Calculated properties

gaseous PtH(CH3)3(cod), cod: 1,5-cyclooctadiene / ωB97X-D3(BJ) / molecular dipole moment: 3.69 D
gaseous Mo(NMe2)2, name: bis(dimethylamido)molybdenum / ωB97M-V without VV10//ωB97X-D3(BJ) / molecular dipole moment: 0.72 D
gaseous Ru(OAc)2 / PBE0-D3(BJ) / dipole moment μ: 0.13 D / ε_HOMO: -6.14 eV / calculated E_LUMO − E_HOMO: 3.72 eV / zero-point vibrational correction: 271.8 kJ mol⁻¹ / absolute entropy at 298 K (standard state): 430 J/(mol K) / harmonic wavenumber of the strongest infrared band: 1534 cm^-1
isolated neutral Te–Ba atom pair, lowest-energy state found, μ > 0 for Ba(δ+) polarity / scalar-relativistic r²SCAN / dipole moment μ at an interatomic distance of 1.4 Å: 3.15 D / dipole moment μ at an interatomic distance of 1.5 Å: 0.93 D / dipole moment μ at an interatomic distance of 1.6 Å: 1.26 D / dipole moment μ at an interatomic distance of 1.8 Å: 0.50 D / dipole moment μ at an interatomic distance of 2 Å: 3.53 D / dipole moment μ at an interatomic distance of 2.2 Å: 5.91 D
isolated neutral Kr–Ag atom pair, lowest-energy state found, μ > 0 for Ag(δ+) polarity / scalar-relativistic r²SCAN / dipole moment μ at an interatomic distance of 0.3 Å: 4.98 D / dipole moment μ at an interatomic distance of 0.35 Å: 1.95 D / dipole moment μ at an interatomic distance of 0.4 Å: 0.92 D / dipole moment μ at an interatomic distance of 0.45 Å: 1.08 D / dipole moment μ at an interatomic distance of 0.5 Å: 1.34 D / dipole moment μ at an interatomic distance of 0.6 Å: -0.05 D
gaseous W(PF3)3, name: tris(trifluorophosphine)tungsten / ωB97M-V without VV10//ωB97X-D3(BJ) / molecular dipole moment: 6.15 D
gaseous ReH3, name: rhenium trihydride / ωB97M-V without VV10//ωB97X-D3(BJ) (remark: a ground state's spin is unsure) / molecular dipole moment: 0.02 D
gaseous SnH3Me / PBE0-D3(BJ) / dipole moment μ: 0.78 D / ε_HOMO: -8.41 eV / calculated E_LUMO − E_HOMO: 8.12 eV / zero-point vibrational correction: 146.8 kJ mol⁻¹ / absolute entropy at 298 K (standard state): 284 J/(mol K) / harmonic wavenumber of the strongest infrared band: 1931 cm^-1
gaseous AlHMe2 / PBE0-D3(BJ) / dipole moment μ: 0.67 D / ε_HOMO: -7.76 eV / calculated E_LUMO − E_HOMO: 6.87 eV / zero-point vibrational correction: 201.6 kJ mol⁻¹ / absolute entropy at 298 K (standard state): 316 J/(mol K) / harmonic wavenumber of the strongest infrared band: 776 cm^-1
gaseous MoO2Cl(OEt), name: chloro(ethoxo)dioxomolybdenum / ωB97M-V without VV10//ωB97X-D3(BJ) / molecular dipole moment: 3.81 D
isolated neutral He–Mn atom pair, lowest-energy state found, μ > 0 for Mn(δ+) polarity / scalar-relativistic r²SCAN / dipole moment μ at an interatomic distance of 0.25 Å: 0.49 D / dipole moment μ at an interatomic distance of 0.3 Å: 0.56 D / dipole moment μ at an interatomic distance of 0.35 Å: 0.98 D / dipole moment μ at an interatomic distance of 0.4 Å: 1.24 D / dipole moment μ at an interatomic distance of 0.45 Å: 1.53 D / dipole moment μ at an interatomic distance of 0.5 Å: 1.77 D
isolated neutral Ar–La atom pair, lowest-energy state found, μ > 0 for La(δ+) polarity / scalar-relativistic r²SCAN / dipole moment μ at an interatomic distance of 3.25 Å: -1.29 D / dipole moment μ at an interatomic distance of 3.5 Å: -1.03 D